When Sc5S6 in C2/m is calculated with r2SCAN meta-GGA, the spectral width of the transparent region above the lowest plasmon frequency is 0.74 eV, the hyperbolic window width ΔE is 0.00 eV, the C* (CIE L*C*h) is 31, the lightness L* is 34, the CIE a* is 26 and the CIELAB b* is -17.

We ran HSE06 hybrid DFT on InK3P2 in #72 and found that its electronic contribution to the dielectric constant is 5.59, its lowest optical phonon frequency at Γ is 54 cm-1 and its maximum zone-center phonon frequency with LO-TO splitting is 286 cm-1.

We ran HSE06 hybrid DFT on ordered Ta0.5Nb0.5O2 in #12 and found that its ΔHf is -2.69 eV per atom.

When TlBaVO4 in Pnma is calculated with HSE06 hybrid DFT, the calculated direct band gap is 4.90 eV and the calculated electronic band gap Eg with SOC included is 4.54 eV.

When ordered CdTe0.25S0.75 in #215 is calculated with an optimally tuned hybrid with spin-orbit coupling, the calculated band-gap energy is 2.04 eV.

We ran r2SCAN meta-GGA on ordered BaHf0.5Ti0.5O3 in #225 and found that its calculated band-gap energy is 2.90 eV. In the lab, BaHf0.5Ti0.5O3 (alloy, amorphous) shows an optical gap of 4.6 eV (film, direct allowed transition fit, spectroscopic ellipsometry).

When N8Y5Zr3 in #166 is calculated with r2SCAN meta-GGA, the G-modulus is 150 GPa and the Young's modulus (Y) is 361 GPa.

When CaF6Mg2 in #136 is calculated with HSE06 hybrid DFT, the calculated band-gap energy is 9.18 eV.

We ran r2SCAN+rVV10 on La3CuSiSe7 in P63 and found that its net magnetization is 0.00 μB/atom.

When CaCu5-type GdFe5 in P6/mmm is calculated with r2SCAN+DMFT at 600 K with a fixed double counting, paramagnetic, with an assumed rate for phonons, the ρ(T = 600 K) calculated within DMFT is 94 μΩ-cm.

We ran r2SCAN meta-GGA on B2Ru5SiTa2 in #127 and found that its G-modulus is 168 GPa and its Young's modulus (Y) is 426 GPa.

We ran r2SCAN meta-GGA on AsInPd5 in #123 and found that its ρph(300 K) along the best-conducting direction (r2SCAN, SOC-corrected where applicable) is 9.76 μΩ-cm.

We ran HSE06 hybrid DFT on GaAl4Sb5 in Imm2 and found that its HSE06 maximum zone-center phonon frequency without the non-analytical term correction is 327 cm-1, its maximum IR mode intensity calculated with HSE06 is 615 km/mol per formula unit, its HSE06 total integrated infrared absorption intensity per unit volume is 7.07 km/mol per Å³, its HSE06 intensity of the strongest IR band as a share of the total IR intensity is 30 % and its HSE06 frequency of the most intense IR mode is 317 cm-1.

We ran HSE06, on the structure from r2SCAN+U, of the electrons alone, at long wavelengths on NaO7V3 in #5 and found that its optical refractive index is 2.096 and its linear birefringence is 0.070.

When Cu2MgSnTe4 in #121 is calculated with r2SCAN meta-GGA, the volume per atom is 29.9 Å³/atom.

We ran r2SCAN+rVV10 on K2S5Th2 in #64 and found that its G-modulus is 25 GPa and its Young's modulus (Y) is 63 GPa.

When the Co9Sc2Zr (10-14) surface in #166 is calculated with r2SCAN meta-GGA, the surface energy per unit area is 2.22 J/m2.

When Be2CuGaTe4 in #82 is calculated with r2SCANh, the volume per atom is 24.8 Å³/atom.

When MoN6Sc5 in #12 is calculated with r2SCAN meta-GGA, the ΔHf is -1.91 eV per atom.

When ordered CdTe0.8S0.2 in #160 is calculated with perturbation theory (r2SCAN), the high-frequency dielectric constant used as input to AMSET is 7.3.

We ran r2SCAN meta-GGA on Mn3S6Tl in #164 (remark: the magnetic order is undecided) and found that its largest site-resolved magnetic moment is 3.24 Bohr magnetons, its Js is 0.56 T, its absolute value of the spin polarization at EF is 73 % and its energy gain of the FM state over the most stable alternative spin configuration is 1 meV per magnetic atom.

We ran r2SCAN meta-GGA on CaO6Pb2U in #14 and found that its net magnetization is 0.00 μB/atom.

When CsLi6NbO6 in #166 is calculated with HSE06 hybrid DFT, the maximum directional lattice thermal conductivity κ_lat at T = 300 K (BTE with HSE06 force constants) is 5.16 W/m-K.

When the C2Hf2Zr (001) surface in #12 is calculated with r2SCAN meta-GGA, the surface energy per unit area is 2.53 J/m2.

When SbScZr2 in #82 is calculated with r2SCAN meta-GGA (remark: the magnetic order is undecided), the net magnetization is 0.14 μB/atom.

We ran HSE06, on the structure from r2SCAN+U, of the electrons alone, at long wavelengths on Al2Co3O12Si3 garnet and found that its linear birefringence is 0.000 and its optical refractive index is 1.841.

We ran optB86b-vdW on Bi4SnTe7 in #164 and found that its D_calc is 7.47 g/cm³ and its energy relative to the most stable decomposition products is 0 meV atom⁻¹.

We ran r2SCAN+rVV10 on NdS3Si in #14 and found that its ΔHf is -1.59 eV per atom.

We ran r2SCAN meta-GGA on C2NiY in #38 and found that its G-modulus is 104 GPa and its Young's modulus (Y) is 259 GPa.

When the (100) surface of Ti2TaC in C2/m is calculated with r2SCAN meta-GGA, the work function φ is 3.91 eV.

We ran Boltzmann equation in the hybrid HSE06 on SnV2O6 in C2/m (remark: without scattering by spins, k-mesh untested) and found that its max-to-min anisotropy ratio of the phonon thermal conductivity at 300 K from HSE06 BTE calculations is 1.42, its HSE06-BTE phonon thermal conductivity at 300 K, minimised over all directions is 11.88 W/m-K and its orientationally averaged κph at T = 300 K from the BTE with HSE06 force constants is 13.57 W/m-K.

We ran r2SCAN meta-GGA on the BPd5 (151) surface in #12 and found that its work function φ is 5.04 eV.